Calculated properties

| Compound | Space group | Functional | Result |
|---|---|---|---|
| InAlMo2O8 | P-3m1 | DFT (LDA) | m$_h$* (harmonic average over directions) 2.505 m₀ |
| PtPb2 | Fm-3m | DFT-PBEsol | stiffness matrix element C44 10.62 GPa; isotropic Poisson ratio (VRH) 0.410; polycrystalline P-wave velocity 2.801 km/s; transverse elastic wave velocity in the polycrystal 1.093 km/s; θ$_D$ from the mean sound velocity 126.1 K |